Computed values

crystal	system	method	remark	intensity-weighted band centre (harmonic) [cm^-1]
α-cristobalite SiO2(101) surface with 4.9 single silanol groups per nm²	band of the antisymmetric Si-C stretch of CH3 bonded to Si (mixed with the motion of the slab's own bonds; rock of CH3 bonded to Si; 2 modes per cell) at the reacting site before the step O-SiMe3* + HfCl4 → O-HfCl3* + SiMe3Cl (earlier: SiMe3(NMe2) binds at O-H and loses NMe2 as HNMe2), cell area 1.6 nm²	PBEsol	such values missed their lab check in r2SCAN+rVV10; less sure, as it couples to atoms that were held	671